Simulation summary

With PBEsol, we obtain for hexagonal indium gallium antimonide (InGa2Sb3) (space group P63mc, hexagonal) a heat of formation of -0.1 eV atom⁻¹.
With evGW0@PBEsol, we obtain for tetragonal strontium calcium bromide (Sr3CaBr8) (space group I4/mmm, tetragonal) (-1.5% uniaxial deformation along [001]) a calculated E_g^dir of 5.953 eV.
Calculations on orthorhombic intermetallic V5Ni (space group Cmmm, orthorhombic) (at a pressure of 1.5 GPa) with PBEsol yield a minimum optical phonon frequency ω_min at the Γ point (imaginary modes negative) of 146.6 cm^-1.
With PET-OMat-S (machine-learned potential), we obtain for tetragonal intermetallic ZnAgIn (space group P4/nmm, tetragonal) a minimum optical phonon frequency ω_min at the Γ point (imaginary modes negative) of 41.24 cm^-1.